First-principles data

Task: estimate the r2SCAN meta-GGA result for RaFe2S4 in I4/m.
Answer: dNN(Fe–S) 2.22 Å and dNN(Ra–S) 3.40 Å

Task: estimate the r2SCAN meta-GGA result for W3MoAl in C2/m.
Answer: W 5d PDOS per atom integrated over occupied states 5.0, EF-referenced center of mass of the occupied W 5d partial DOS -2.71 eV, Mo 4d PDOS per atom integrated over occupied states 5.3, EF-referenced center of mass of the occupied Mo 4d partial DOS -2.62 eV, Al 3p PDOS per atom integrated over occupied states 2.4 and EF-referenced center of mass of the occupied Al 3p partial DOS -3.41 eV

Task: estimate the r2SCAN meta-GGA result for Cr4Al11 in P-1.
Answer: elastic stiffness C44 67.6 GPa, elastic stiffness C55 81.6 GPa, elastic stiffness C66 72.0 GPa, elastic stiffness C14 4.2 GPa, elastic stiffness C15 -2.4 GPa and elastic stiffness C16 -27.4 GPa

Task: estimate the r²SCAN+U result for Cs3PuO4(OH)2·3H2O in C2/c.
Answer: Cs 5p PDOS per atom integrated over occupied states 5.9, occupied Cs 5p band centre relative to the VBM -6.55 eV, Pu 6d PDOS per atom integrated over occupied states 1.7, occupied Pu 6d band centre relative to the VBM -3.00 eV, Pu 5f PDOS per atom integrated over occupied states 4.8 and occupied Pu 5f band centre relative to the VBM -1.39 eV

Q: What does r2SCAN meta-GGA give for Sr6Nb2O11 in P1?
A: The elastic stiffness C44 is 50.9 GPa, the elastic stiffness C55 is 46.0 GPa, the elastic stiffness C66 is 44.5 GPa, the elastic stiffness C14 is -1.3 GPa, the elastic stiffness C15 is 1.7 GPa and the elastic stiffness C16 is 4.2 GPa.

Q: What does r2SCAN meta-GGA give for the 99Ru Mössbauer spectrum of NiRuSi2 in P2_1?
A: The isomer shift at Ru nuclei with respect to a metallic Ru absorber is -0.39 mm/s, the e²qQ for Ru is -0.14 mm/s, the electric field gradient Vzz at Ru is -1.77 ×10²¹ V/m² and the quadrupole asymmetry parameter for ruthenium is 0.65.

Q: What does r2SCAN meta-GGA give for La2PdPt3Zn4 in P-4m2?
A: The perceptual lightness L* is 76, the CIE 1976 a* coordinate is 7, the CIELAB b* is 4 and the chroma C* is 8.

Q: What does r²SCAN+rVV10 give for C4H12O3P2 in C2/c?
A: The effective mass of holes at an angle of 18° to [101] is 4.1 m₀ and the effective mass of holes at an angle of 7° to [10−1] is 18 m₀.